First-principles data

CaSWO6 in P3 | DFT-r2SCAN | second-order elastic constant C33: 63.82 GPa | second-order elastic constant C44: 34.94 GPa | Hill-averaged Poisson ratio: 0.300 | longitudinal sound velocity vl (polycrystalline): 4.464 km/s | transverse elastic wave velocity in the polycrystal: 2.386 km/s | Debye temperature from elastic constants: 333.0 K
Y2SbO2 in I4/mmm | DFT-PBEsol | second-order elastic constant C33: 125.0 GPa | second-order elastic constant C44: 24.82 GPa | Hill-averaged Poisson ratio: 0.291 | longitudinal sound velocity vl (polycrystalline): 4.766 km/s | transverse elastic wave velocity in the polycrystal: 2.589 km/s | Debye temperature from elastic constants: 322.0 K
SrNiCuSi in P63mc | DFT-PBEsol | second-order elastic constant C33: 117.4 GPa | second-order elastic constant C44: 18.23 GPa | Hill-averaged Poisson ratio: 0.293 | longitudinal sound velocity vl (polycrystalline): 4.912 km/s | transverse elastic wave velocity in the polycrystal: 2.657 km/s | Debye temperature from elastic constants: 333.9 K
La4SnSe2S in I4/mmm | DFT-HSE06 | second-order elastic constant C33: 170.9 GPa | second-order elastic constant C44: 23.51 GPa | maximum zone-centre phonon frequency ω_max of the modelled cell: 230.6 cm^-1 | ΔH_mix relative to La4SnSe3 (I4/mmm) and La4SnS3 (I4/mmm): 0.712 meV per atom | Hill-averaged Poisson ratio: 0.262 | longitudinal sound velocity vl (polycrystalline): 4.378 km/s